Computed values

Calculations on La₂YO₃ (P3̄m1, No. 164) (+2.4% equibiaxial strain in (0001)) with MACE-MPA-0 (machine-learned potential) yield a wavenumber of the lowest-lying optical phonon at the Brillouin zone centre (negative if imaginary) of 94.20 cm^-1.
With r2SCAN, we obtain for ordered CuInS₁.₅Te₀.₅ (C2, No. 5) (remark: without LO-TO splitting) a highest optical phonon frequency at Γ of 302 cm^-1.
Calculations on TiZnIn₂ (P4/mmm, No. 123) with PBEsol (remark: without LO-TO splitting) yield a highest optical phonon frequency at Γ of 240 cm^-1.
Calculations on Sr4AsSbBr2 (P2/m) with r2SCAN yield a computed direct band gap of 1.392 eV.